r2SCAN predicts that BaZrN2 (P4/nmm, #129) has a density of 5.83 g/cm3, a decomposition energy ΔEd (compound minus competing phases) of -136 meV atom⁻¹ and a cohesive energy Ec of 5.86 eV atom⁻¹.
r2SCAN gives W3Ru3Cd (Cm, #8) a density of 14.63 g/cm3, a decomposition energy ΔEd (compound minus competing phases) of 66 meV atom⁻¹, a cohesive energy Ec of 6.23 eV atom⁻¹ and a DOS(EF) of 0.65 per eV per atom.